First-principles data

crystal & symmetry & theory & onset of strong absorption (10 per μm) [eV] & reflectance at 589 nm [%] & refractive index at 589 nm & extinction coefficient at 589 nm & refractive index at 193 nm & extinction coefficient at 193 nm & expt. \\
\hline
triclinic SrCaGe4O10 & P1 & GW (G0W0 from r²SCAN) & 6.072 & 8.949 & 1.854 & 0.000 & 2.181 & 0.203 & - \\
tetragonal Sb2OS2 & P4/nmm & r²SCAN+D4 & 0.748 & 51.77 & 3.242 & 2.983 & 1.188 & 2.301 & Sb2OS2 (kermesite, P-1): refractive index 2.75 (at 589 nm, anisotropic crystal) \\